Calculated properties

According to r²SCAN+U shifted to the HSE06 gap, CaFePoO6 (P-31c) has a refractive index at 589 nm (across c) of 2.80 and a refractive index at 589 nm (along c) of 2.20.